| Formula | System | Functional | Result |
|---|---|---|---|
| the intermediate in the aqueous cleavage of the Si-Ge bond of SiH2(GeH3)-GeH3 (a cluster model of SiGe) by HF | 1 further explicit water, etchant at 1 mol/L, associative path; at this point: adduct | ωB97M-V/SMD//B3LYP-D4 | Wiberg bond index of the Si–Ge bond to the leaving group 0.62; IAO charge on the central Si atom 0.72 e; IAO atomic charge on the departing Ge atom -0.03 e; bond order (Wiberg) of the new Si–F linkage 0.40 |
| first transition state in aqueous cleavage of the Si-Ge bond of Si(OH)3-GeH3 (cluster model of SiGe) by HF2⁻ with NH4⁺ | 3 further explicit waters, etchant at 1 mol/L, its parts already together, associative path; at this point: Si-F forms | ωB97M-V/SMD//B3LYP-D4 | Wiberg bond index of the Si–Ge bond to the leaving group 0.89; IAO charge on the central Si atom 1.56 e; IAO atomic charge on the departing Ge atom 0.14 e; Si-F Wiberg bond order (forming bond) 0.18 |
| second transition state in the aqueous oxidation of the Si-Ge bond of SiF3-Ge(GeH3)3 (a cluster model of SiGe) by peracetic acid | 3 further explicit waters, etchant at 1 mol/L, multistep oxidation; at this point: Si-O forms | ωB97M-V/SMD//B3LYP-D4 | Wiberg bond index of the Si–Ge bond to the leaving group 0.84; IAO charge on the central Si atom 1.66 e; IAO atomic charge on the departing Ge atom -0.23 e; Si-O Wiberg bond order (forming bond) 0.10 |